## Na2HgGeO4 in Pmn21
r²SCAN results
quadrupole coupling size (Hg): 94.7 MHz
highest NQR line (Hg): 52.2 MHz

## La2IrPd3As4 in P-4m2, #115
r²SCAN results
quadrupole coupling size (Ir): 269 MHz
highest NQR line (Ir): 135 MHz

## CoIrTe6 in R-3, #148
r²SCAN results
quadrupole coupling size (Ir): 36.2 MHz
highest NQR line (Ir): 18.1 MHz

## Cs2LiHgBr5 in Cmc2_1, #36
r²SCAN+rVV10 results
quadrupole coupling size (Hg): 213 MHz
highest NQR line (Hg): 110 MHz

## Ca2Ir2Al in Immm, #71
r²SCAN results
quadrupole coupling size (Ir): 682 MHz
highest NQR line (Ir): 345 MHz

## CoOs(NH3)6(SCN)6 in P-1, #2
r²SCAN+rVV10 results
quadrupole coupling size (Os): 543 MHz
highest NQR line (Os): 293 MHz

## MgAuZn2 in Pmmn
r²SCAN results
quadrupole coupling size (Au): 66.9 MHz
highest NQR line (Au): 34.3 MHz

## Zr4IrAu in P4/mmm, #123
r²SCAN results
quadrupole coupling size (Au): 257 MHz
highest NQR line (Au): 128 MHz

## Hf2Au in I4/mmm, #139
r²SCAN results
quadrupole coupling size (Au): 320 MHz
highest NQR line (Au): 160 MHz

## SrAu2InGa in I-4m2
r²SCAN results
quadrupole coupling size (Au): 136 MHz
highest NQR line (Au): 68.0 MHz

## Mg2Ir2Zn in P4/mbm, #127
r²SCAN results
quadrupole coupling size (Ir): 190 MHz
highest NQR line (Ir): 97.4 MHz

## NiAuZn in I4mm, #107
r²SCAN results
quadrupole coupling size (Au): 77.6 MHz
highest NQR line (Au): 38.8 MHz

## Ba2PdAuBi2 in P-6m2
r²SCAN+rVV10 results
quadrupole coupling size (Pd): 49.7 MHz
highest NQR line (Pd): 14.9 MHz
field gradient Vzz (Au): 27.6 ×10²¹ V/m²
field gradient's asymmetry (Au): 0.00
quadrupole coupling size (Au): 365 MHz
highest NQR line (Au): 182 MHz

## Sr2CaZn in Imm2, #44
r²SCAN results
quadrupole coupling size (Zn): 3.95 MHz
highest NQR line (Zn): 1.16 MHz

## ScAuGaAl in Pmmm
r²SCAN results
quadrupole coupling size (Au): 77.1 MHz
highest NQR line (Au): 39.5 MHz

## LiTl2HgCl5 in Cmc2_1, #36
r²SCAN+rVV10 results
quadrupole coupling size (Hg): 126 MHz
highest NQR line (Hg): 68.1 MHz

## EuIr2Ge2 in I4/mmm, #139
r²SCAN results
quadrupole coupling size (Ir): 17.9 MHz
highest NQR line (Ir): 8.95 MHz

## La3CuAu2In3 in P-62m, #189
r²SCAN results
quadrupole coupling size (Au): 351 MHz
highest NQR line (Au): 175 MHz

## VPt6Au in P4/mmm, #123
r²SCAN results
quadrupole coupling size (Au): 78.1 MHz
highest NQR line (Au): 39.0 MHz

## BaPdAgAu in R3m, #160
r²SCAN results
quadrupole coupling size (Au): 454 MHz
highest NQR line (Au): 227 MHz

## CsAuPSeS2 in C2/m
r²SCAN+rVV10 results
quadrupole coupling size (Au): 706 MHz
highest NQR line (Au): 354 MHz

## CaAu2GeSe4 in I222
r²SCAN+rVV10 results
quadrupole coupling size (Au): 565 MHz
highest NQR line (Au): 283 MHz
field gradient's asymmetry (Ge): 0.84

## BaCaNiGa in R3m, #160
r²SCAN+rVV10 results
quadrupole coupling size (Ca): 0.588 MHz
highest NQR line (Ca): 0.126 MHz
field gradient Vzz (Ni): 3.17 ×10²¹ V/m²
field gradient's asymmetry (Ni): 0.40
quadrupole coupling size (Ni): 12.4 MHz
highest NQR line (Ni): 6.37 MHz

## MgIr3B in R-3m
r²SCAN results
quadrupole coupling size (Ir): 432 MHz
highest NQR line (Ir): 233 MHz
field gradient Vzz (B): -0.36 ×10²¹ V/m²
quadrupole coupling size (B): 0.357 MHz
highest NQR line (B): 0.179 MHz

## RbOsOCl4 in C2/m, #12
r²SCAN+rVV10 results
quadrupole coupling size (Os): 786 MHz
highest NQR line (Os): 396 MHz

## Zr3IrAu2Al3 in P-62m, #189
r²SCAN results
quadrupole coupling size (Ir): 263 MHz
highest NQR line (Ir): 131 MHz
field gradient Vzz (Au): -8.73 ×10²¹ V/m²
field gradient's asymmetry (Au): 0.00
quadrupole coupling size (Au): 116 MHz
highest NQR line (Au): 57.8 MHz

## Cs2OsF6 in P-3m1, #164
r²SCAN results
quadrupole coupling size (Os): 820 MHz
highest NQR line (Os): 417 MHz

## Ba2Ir2Sn2N in C2/m, #12
r²SCAN results
quadrupole coupling size (Ir): 155 MHz
highest NQR line (Ir): 89.4 MHz

## NiCu2Au in I-4m2
r²SCAN results
quadrupole coupling size (Au): 54.0 MHz
highest NQR line (Au): 27.0 MHz

## ScIrH3 in Cmcm, #63
r²SCAN results
quadrupole coupling size (Ir): 436 MHz
highest NQR line (Ir): 218 MHz

## Hf2Ir2Al in Immm, #71
r²SCAN results
quadrupole coupling size (Ir): 431 MHz
highest NQR line (Ir): 246 MHz

## TiIrCu in Cmcm, #63
r²SCAN results
quadrupole coupling size (Ir): 275 MHz
highest NQR line (Ir): 141 MHz